Simulation summary

## (110)-oriented zinc blende ScN surface, 6.8-Å-thick slab
r²SCAN+rVV10 results
surface energy: 1.88 J/m²

## (10-10)-oriented ordered Mg₀.₅Zn₀.₅Se surface (space group P6₃mc, #186), 3.6-Å-thick slab
AM05 results
surface energy: 0.35 J/m²

## Fe2CoPd (space group P4/mmm), (110) surface, 7.8 Å film
SevenNet-0 (machine-learned potential) results
surface energy: 1.46 J/m²

## (110)-oriented ordered Ta₀.₂₅Nb₀.₇₅ surface (space group Fm-3m, #225), 9.4-Å-thick slab
PET-MAD-S 1.6 (machine-learned potential) results
surface energy: 2.24 J/m²

## wurtzite CdSe (space group P63mc), (10-10) surface, 11.2 Å film
PBEsol results
surface energy: 0.31 J/m²

## YInN2 (space group P4/mmm), (110) surface, 11.9 Å film
PBE results
remark: doubtful: it includes the strain energy of another functional's geometry
surface energy: 0.73 J/m²

## (110)-oriented Au surface (space group Fm-3m, #225), 10.1-Å-thick slab
PBEsol+D3(BJ) results
remark: doubtful: it includes the strain energy of another functional's geometry
surface energy: 2.47 J/m²
experimental value: Au (Fm-3m): mean surface energy 1.39 J/m² (at melting point)

## (110)-oriented thortveitite-type Mg₂As₂O₇ surface, 15.3-Å-thick slab
r²SCAN+rVV10 results
remark: doubtful: it includes the strain energy of another functional's geometry
surface energy: 0.77 J/m²

## (010)-oriented ordered Ta₀.₅Nb₀.₅As₀.₅P₀.₅ surface (space group Imm2, #44), 3.4-Å-thick slab
PBEsol results
remark: doubtful: it includes the strain energy of another functional's geometry
surface energy: 2.14 J/m²

## (110)-oriented rock salt CaSe surface (space group Fm-3m, #225), 10.4-Å-thick slab
PET-MAD-S 1.6 (machine-learned potential) results
surface energy: 0.92 J/m²

## (100)-oriented intermetallic Ru₂CuAl₆ surface (space group C2/m, #12), 16.7-Å-thick slab
PBEsol results
surface energy: 1.73 J/m²

## (110)-oriented rock salt NaCl surface (space group Fm-3m, #225), 4.0-Å-thick slab
PBE+D3 results
remark: doubtful: it includes the strain energy of another functional's geometry
surface energy: 0.43 J/m²
experimental value: NaCl (Fm-3m): surface energy 0.3 J/m² (single crystal)